First-principles data

(cyclopentadienyl)tris(dimethylamido)hafnium adsorbed on β-Si$_3$N$_4$(0001) slab with surface densities of 6.0 nm⁻² for Cl and 6.0 nm⁻² for NH (A = 1.50 nm² per cell) was studied in r²SCAN+rVV10, where its adsorption-induced change in cell dipole moment, positive with the positive end outward equals 0.05 e Å, its ZPE correction to the adsorption energy equals 0.04 eV and its harmonic ΔS of adsorption at 250 °C and 1 bar equals -208 J/(mol K).
Within r²SCAN+rVV10, H2O adsorbed on a full inhibitor layer of benzotriazole (bound by benzotriazole + OH* → C6H4N3* + H2O; 4.2 per nm²) on amorphous HfO$_2$ film surface with an areal OH density of 6.7/nm² (A = 1.19 nm² per cell) (remark: one patch of a glass that a learned potential made) is found to have an adsorption-induced change in cell dipole moment, positive with the positive end outward of 0.03 e Å, a ZPE correction to the adsorption energy of 0.10 eV and a harmonic ΔS of adsorption at 250 °C and 1 bar of -155 J/(mol K).
Tricarbonyl(trimethylenemethane)ruthenium adsorbed on α-cristobalite SiO$_2$(101) with 4.9 Q³ silanols per nm² (A = 1.63 nm² per cell) was studied in r²SCAN+rVV10, where its adsorption-induced change in cell dipole moment, positive with the positive end outward equals 0.29 e Å, its ZPE correction to the adsorption energy equals 0.02 eV and its harmonic ΔS of adsorption at 250 °C and 1 bar equals -167 J/(mol K).
Within r²SCAN+rVV10, bis(ethylbenzene)molybdenum adsorbed on amorphous MoO$_3$, OH coverage 4.1 nm⁻² (native MoOx model) (A = 1.46 nm² per cell) (remark: one patch of a glass that a learned potential made) is found to have an adsorption-induced change in cell dipole moment, positive with the positive end outward of 1.80 e Å, a ZPE correction to the adsorption energy of 0.15 eV and a harmonic ΔS of adsorption at 250 °C and 1 bar of -209 J/(mol K).
H2O adsorbed on a full inhibitor layer of (dimethylamino)trimethylsilane (bound by SiMe3(NMe2) + H* → SiC3H9* + C2H7N; 2.5 per nm²) on native-oxide model for ruthenium consisting of a disordered RuO$_2$ layer on Ru(0001) with 3.8 OH per square nanometre (A = 1.57 nm² per cell) was studied in r²SCAN+rVV10 (remark: one patch of a glass that a learned potential made), where its adsorption-induced change in cell dipole moment, positive with the positive end outward equals -0.01 e Å, its work function change upon adsorption equals 0.02 eV, its ZPE correction to the adsorption energy equals 0.12 eV and its harmonic ΔS of adsorption at 250 °C and 1 bar equals -166 J/(mol K).
H2O adsorbed on a full inhibitor layer of butanal (bound by butanal → C4H7O* + ½ H2; 5.6 per nm²) on bare TiN(100) (1.78 nm² cell) was studied in r²SCAN+rVV10 (remark: includes a rearrangement of the surface), where its adsorption-induced change in cell dipole moment, positive with the positive end outward equals -0.01 e Å, its work function change upon adsorption equals 0.01 eV, its ZPE correction to the adsorption energy equals 0.11 eV and its harmonic ΔS of adsorption at 250 °C and 1 bar equals -162 J/(mol K).
Within r²SCAN+rVV10, H2 adsorbed on AlN(0001), with NH2 on three in four of the top Al atoms and NH3 on the rest, carrying the product of N-H* + Ru(EtCp)(NC4H4) → N-Ru(EtCp)* + pyrrole (1.00 nm² cell) (remark: the polar slab has an unscreened field; the precursor's own reaction is doubtful) is found to have an adsorption-induced change in cell dipole moment, positive with the positive end outward of 0.00 e Å, a ZPE correction to the adsorption energy of 0.05 eV and a harmonic ΔS of adsorption at 250 °C and 1 bar of -68 J/(mol K).
Within r²SCAN+rVV10, tetrakis(ethylmethylamido)hafnium adsorbed on amorphous Al2O3 with 7.2 F per nm² (2.22 nm² cell) (remark: includes a rearrangement of the surface; one patch of a glass that a learned potential made; the slab has a lower form) is found to have an adsorption-induced change in cell dipole moment, positive with the positive end outward of 1.30 e Å, a ZPE correction to the adsorption energy of 0.26 eV and a harmonic ΔS of adsorption at 250 °C and 1 bar of -315 J/(mol K).
(cyclopentadienyl)tris(dimethylamido)hafnium adsorbed on bare WC(0001), W-terminated (A = 0.88 nm² per cell) was studied in r²SCAN+rVV10, where its adsorption-induced change in cell dipole moment, positive with the positive end outward equals 0.99 e Å, its work function change upon adsorption equals -2.05 eV, its ZPE correction to the adsorption energy equals 0.02 eV and its harmonic ΔS of adsorption at 250 °C and 1 bar equals -315 J/(mol K).
H2 adsorbed on a full inhibitor layer of pivalic acid (bound by tBuCOOH → C5H9O2* + ½ H2; 3.8 per nm²) on bare ruthenium(0001) (A = 1.57 nm² per cell) was studied in r²SCAN+rVV10 (remark: a bond of the adsorbed molecule is much longer than in the gas), where its adsorption-induced change in cell dipole moment, positive with the positive end outward equals 0.04 e Å, its work function change upon adsorption equals -0.05 eV, its ZPE correction to the adsorption energy equals 0.11 eV and its harmonic ΔS of adsorption at 250 °C and 1 bar equals -114 J/(mol K).
Within r²SCAN+rVV10, MoO2Cl2 adsorbed on clean (010) surface of orthorhombic NiSi (Pnma, b < a and b < c) (A = 1.13 nm² per cell) (remark: a structure isn't fully relaxed; includes a rearrangement of the surface; the adsorbed molecule has a nearly broken bond; the slab has a lower form) is found to have an adsorption-induced change in cell dipole moment, positive with the positive end outward of -0.17 e Å, a work function change upon adsorption of 0.27 eV, a ZPE correction to the adsorption energy of 0.02 eV and a harmonic ΔS of adsorption at 250 °C and 1 bar of -188 J/(mol K).
Within r²SCAN+rVV10, MoOF4 adsorbed on distorted bare cubic TaN(100) surface (A = 1.54 nm² per cell) (remark: a structure isn't fully relaxed; the ideal slab's distortion is peculiar to this cell) is found to have an adsorption-induced change in cell dipole moment, positive with the positive end outward of -1.25 e Å, a work function change upon adsorption of 1.41 eV, a ZPE correction to the adsorption energy of 0.03 eV and a harmonic ΔS of adsorption at 250 °C and 1 bar of -210 J/(mol K).
Within r²SCAN+rVV10, tetraisopropoxohafnium adsorbed on bare Co(0001) (1.47 nm² cell) is found to have an adsorption-induced change in cell dipole moment, positive with the positive end outward of 1.03 e Å, a work function change upon adsorption of -1.26 eV, a ZPE correction to the adsorption energy of -0.01 eV and a harmonic ΔS of adsorption at 250 °C and 1 bar of -266 J/(mol K).
Within r²SCAN+rVV10, H2 adsorbed on wurtzite CoO(0001) with 5.7 bridging OH per nm² (a model of cobalt's native oxide), carrying the product of MoOF4 → MoOF3* + F* (A = 1.40 nm² per cell) (remark: the precursor's own reaction is doubtful) is found to have an adsorption-induced change in cell dipole moment, positive with the positive end outward of -0.01 e Å, a ZPE correction to the adsorption energy of 0.06 eV and a harmonic ΔS of adsorption at 250 °C and 1 bar of -75 J/(mol K).
Tris(acetylacetonato)ruthenium adsorbed on bare copper(111) (A = 1.48 nm² per cell) was studied in r²SCAN+rVV10 (remark: a lower, reacted state exists), where its adsorption-induced change in cell dipole moment, positive with the positive end outward equals 1.16 e Å, its work function change upon adsorption equals -1.41 eV, its ZPE correction to the adsorption energy equals -0.07 eV and its harmonic ΔS of adsorption at 250 °C and 1 bar equals -253 J/(mol K).
H2 adsorbed on Cu2O(100) with 5.6 bridging OH per nm² (a model of copper's native oxide), carrying the product of O-H* + RuCpEt(CO)2 → O-RuEt(CO)2* + CpH (A = 1.43 nm² per cell) was studied in r²SCAN+rVV10 (remark: the precursor's own reaction is doubtful), where its adsorption-induced change in cell dipole moment, positive with the positive end outward equals 0.06 e Å, its ZPE correction to the adsorption energy equals 0.05 eV and its harmonic ΔS of adsorption at 250 °C and 1 bar equals -71 J/(mol K).
Within r²SCAN+rVV10, H2 adsorbed on amorphous TiO2 with 4.1 OH per nm², carrying the product of O-H* + Ru(dmpd)2 → O-Ru(dmpd)* + Hdmpd (1.46 nm² cell) (remark: one patch of a glass that a learned potential made; the precursor's own reaction is doubtful) is found to have an adsorption-induced change in cell dipole moment, positive with the positive end outward of 0.14 e Å, a ZPE correction to the adsorption energy of 0.16 eV and a harmonic ΔS of adsorption at 250 °C and 1 bar of -121 J/(mol K).
Within r²SCAN+rVV10, tricarbonyl(trimethylenemethane)ruthenium adsorbed on Si$_{0.5}$Ge$_{0.5}$(100) with OH on the Si end and H on the Ge end of each dimer, placed on alternate sides of the row (A = 1.22 nm² per cell) (remark: one random arrangement of the alloy) is found to have an adsorption-induced change in cell dipole moment, positive with the positive end outward of -0.11 e Å, a ZPE correction to the adsorption energy of 0.03 eV and a harmonic ΔS of adsorption at 250 °C and 1 bar of -183 J/(mol K).
Tricarbonyl(2,3-dimethylbutadiene)ruthenium adsorbed on (2×1)-reconstructed Si(100) with each dimer capped by one NH$_2$ and one H (NH$_2$ groups all on the same side of the row) (A = 1.18 nm² per cell) was studied in r²SCAN+rVV10, where its adsorption-induced change in cell dipole moment, positive with the positive end outward equals 0.08 e Å, its ZPE correction to the adsorption energy equals 0.01 eV and its harmonic ΔS of adsorption at 250 °C and 1 bar equals -190 J/(mol K).
Within r²SCAN+rVV10, H2 adsorbed on amorphous WO3 with 4.1 OH per nm² (a model of tungsten's native oxide), carrying the product of O-H* + Ru(EtCp)(dmpd) → O-Ru(EtCp)* + Hdmpd (A = 1.46 nm² per cell) (remark: one patch of a glass that a learned potential made; the precursor's own reaction is doubtful) is found to have an adsorption-induced change in cell dipole moment, positive with the positive end outward of 0.19 e Å, a ZPE correction to the adsorption energy of 0.15 eV and a harmonic ΔS of adsorption at 250 °C and 1 bar of -122 J/(mol K).
Bis(ethylcyclopentadienyl)ruthenium adsorbed on H/Ge(100)-(2×1) at one H per dimer atom (A = 1.28 nm² per cell) was studied in r²SCAN+rVV10, where its adsorption-induced change in cell dipole moment, positive with the positive end outward equals 0.14 e Å, its ZPE correction to the adsorption energy equals 0.00 eV and its harmonic ΔS of adsorption at 250 °C and 1 bar equals -180 J/(mol K).
H2O adsorbed on a full inhibitor layer of butylamine (bound by BuNH2 → C4H10N* + ½ H2; 6.1 per nm²) on bare tungsten(110) (A = 1.48 nm² per cell) was studied in r²SCAN+rVV10, where its adsorption-induced change in cell dipole moment, positive with the positive end outward equals 0.25 e Å, its work function change upon adsorption equals -0.30 eV, its ZPE correction to the adsorption energy equals 0.02 eV and its harmonic ΔS of adsorption at 250 °C and 1 bar equals -80 J/(mol K).
MoCl5 adsorbed on bare W$_2$N(001) with the tetragonal β-Mo$_2$N structure (A = 1.46 nm² per cell) was studied in r²SCAN+rVV10 (remark: the slab has a lower form), where its adsorption-induced change in cell dipole moment, positive with the positive end outward equals -0.86 e Å, its work function change upon adsorption equals 1.06 eV, its ZPE correction to the adsorption energy equals 0.05 eV and its harmonic ΔS of adsorption at 250 °C and 1 bar equals -224 J/(mol K).
(2,4-dimethylpentadienyl)(ethylcyclopentadienyl)ruthenium adsorbed on clean C54-TiSi$_2$(001) surface (A = 1.57 nm² per cell) was studied in r²SCAN+rVV10 (remark: the adsorbed molecule has a nearly broken bond; the slab has a lower form), where its adsorption-induced change in cell dipole moment, positive with the positive end outward equals 0.53 e Å, its work function change upon adsorption equals -0.65 eV, its ZPE correction to the adsorption energy equals -0.09 eV and its harmonic ΔS of adsorption at 250 °C and 1 bar equals -212 J/(mol K).
MoCl5 adsorbed on rutile SnO$_2$(110) terminated by 4.7 terminal and 4.7 bridging OH groups per nm² (A = 1.29 nm² per cell) was studied in r²SCAN+rVV10 (remark: includes a surface proton's move; sensitive to the slab's thickness), where its adsorption-induced change in cell dipole moment, positive with the positive end outward equals -0.99 e Å, its ZPE correction to the adsorption energy equals 0.00 eV and its harmonic ΔS of adsorption at 250 °C and 1 bar equals -192 J/(mol K).
Tricarbonyl(trimethylenemethane)ruthenium adsorbed on Mo(110), with half a layer of O in threefold hollows (2×1) (1.12 nm² cell) was studied in r²SCAN+rVV10 (remark: a lower, reacted state exists), where its adsorption-induced change in cell dipole moment, positive with the positive end outward equals 0.30 e Å, its work function change upon adsorption equals -0.50 eV, its ZPE correction to the adsorption energy equals -0.03 eV and its harmonic ΔS of adsorption at 250 °C and 1 bar equals -211 J/(mol K).